orthorhombic In3BrCl5 (space group Cmmm) / r2SCAN+rVV10 / Bader volume averaged over In sites: 22.0 Å3 / Bader volume averaged over Br sites: 38.8 Å3 / Bader volume averaged over Cl sites: 32.2 Å3
cubic PaO2 (space group Fm-3m) / r2SCAN / Bader volume averaged over Pa sites: 16.2 Å3 / Bader volume averaged over O sites: 12.0 Å3
rhombohedral Sn3BaAs3 (space group R-3) / r2SCAN+rVV10 / Bader volume averaged over Ba sites: 28.6 Å3 / Bader volume averaged over Sn sites: 28.3 Å3 / Bader volume averaged over As sites: 33.6 Å3
Cs2EuCl4 (space group I4/mmm) / r2SCAN+rVV10 / Bader volume averaged over Cs sites: 40.8 Å3 / Bader volume averaged over Eu sites: 19.2 Å3 / Bader volume averaged over Cl sites: 36.9 Å3
Mn6FeZnN2 (space group P4/mmm) / r2SCAN / Bader volume averaged over Mn sites: 12.3 Å3 / Bader volume averaged over Fe sites: 12.2 Å3 / Bader volume averaged over Zn sites: 16.8 Å3 / Bader volume averaged over N sites: 9.4 Å3
orthorhombic Bi2In8Zn (space group Immm) / r2SCAN / Bader volume averaged over Zn sites: 19.6 Å3 / Bader volume averaged over In sites: 26.7 Å3 / Bader volume averaged over Bi sites: 34.5 Å3
Fe3Sn7 (space group Im-3m) / r2SCAN / Bader volume averaged over Fe sites: 14.5 Å3 / Bader volume averaged over Sn sites: 23.8 Å3
orthorhombic Al2MoSc (space group Immm) / r2SCAN / Bader volume averaged over Sc sites: 10.7 Å3 / Bader volume averaged over Mo sites: 24.0 Å3 / Bader volume averaged over Al sites: 15.9 Å3
tetragonal ZnIr4La2Si3 (space group P-4m2) / r2SCAN / Bader volume averaged over La sites: 19.4 Å3 / Bader volume averaged over Ir sites: 22.8 Å3 / Bader volume averaged over Zn sites: 12.1 Å3 / Bader volume averaged over Si sites: 11.9 Å3
CoSb2-type IrN2 / r2SCAN / Bader volume averaged over Ir sites: 12.0 Å3 / Bader volume averaged over N sites: 7.7 Å3
tetragonal Pt12VTi3 (space group P4/mmm) / r2SCAN / Bader volume averaged over Ti sites: 8.8 Å3 / Bader volume averaged over V sites: 9.4 Å3 / Bader volume averaged over Pt sites: 17.1 Å3
monoclinic InVO8Se2 (space group Pm) / r2SCAN / Bader volume averaged over In sites: 11.7 Å3 / Bader volume averaged over V sites: 7.0 Å3 / Bader volume averaged over Se sites: 15.2 Å3 / Bader volume averaged over O sites: 14.9 Å3
cubic GaIn8Pd3 (space group Pm-3m) / r2SCAN / Bader volume averaged over Pd sites: 22.2 Å3 / Bader volume averaged over In sites: 22.5 Å3 / Bader volume averaged over Ga sites: 21.1 Å3
AcRhPO (space group P4/nmm) / r2SCAN / Bader volume averaged over Ac sites: 22.4 Å3 / Bader volume averaged over Rh sites: 17.8 Å3 / Bader volume averaged over P sites: 20.6 Å3 / Bader volume averaged over O sites: 14.1 Å3
tetragonal Zn3MnSc4 (space group P4/mmm) / r2SCAN / Bader volume averaged over Sc sites: 12.5 Å3 / Bader volume averaged over Mn sites: 25.4 Å3 / Bader volume averaged over Zn sites: 24.8 Å3
monoclinic IrK2Br4Cl2 (space group C2/m) / r2SCAN+rVV10 / Bader volume averaged over K sites: 21.1 Å3 / Bader volume averaged over Ir sites: 15.2 Å3 / Bader volume averaged over Br sites: 34.0 Å3 / Bader volume averaged over Cl sites: 28.3 Å3
rhombohedral Rh3SrSi7 (space group R-3c) / r2SCAN / Bader volume averaged over Sr sites: 15.2 Å3 / Bader volume averaged over Rh sites: 18.8 Å3 / Bader volume averaged over Si sites: 14.2 Å3
La5Ag4Ga (space group P4/mmm) / r2SCAN / Bader volume averaged over La sites: 25.0 Å3 / Bader volume averaged over Ag sites: 30.4 Å3 / Bader volume averaged over Ga sites: 29.6 Å3
rhombohedral ZrSc3Na3Te8 (space group R-3m) / r2SCAN+rVV10 / Bader volume averaged over Na sites: 9.9 Å3 / Bader volume averaged over Sc sites: 11.8 Å3 / Bader volume averaged over Zr sites: 15.2 Å3 / Bader volume averaged over Te sites: 45.8 Å3
Ba3PtSn3 (space group C2/m) / r2SCAN / Bader volume averaged over Ba sites: 31.0 Å3 / Bader volume averaged over Pt sites: 31.8 Å3 / Bader volume averaged over Sn sites: 39.0 Å3
monoclinic Sn7Fe2Ca6 (space group C2/m) / r2SCAN / Bader volume averaged over Ca sites: 15.7 Å3 / Bader volume averaged over Fe sites: 17.8 Å3 / Bader volume averaged over Sn sites: 39.5 Å3
tetragonal Au4MgSr2Ge3 (space group P-4m2) / r2SCAN / Bader volume averaged over Sr sites: 19.0 Å3 / Bader volume averaged over Mg sites: 6.8 Å3 / Bader volume averaged over Au sites: 28.0 Å3 / Bader volume averaged over Ge sites: 20.2 Å3
rhombohedral WMn3O6 (space group R3) / r2SCAN+U / Bader volume averaged over Mn sites: 10.1 Å3 / Bader volume averaged over W sites: 8.7 Å3 / Bader volume averaged over O sites: 12.7 Å3
cubic CuPtHfSc (space group F-43m) / r2SCAN / Bader volume averaged over Sc sites: 10.4 Å3 / Bader volume averaged over Hf sites: 14.3 Å3 / Bader volume averaged over Pt sites: 27.3 Å3 / Bader volume averaged over Cu sites: 17.8 Å3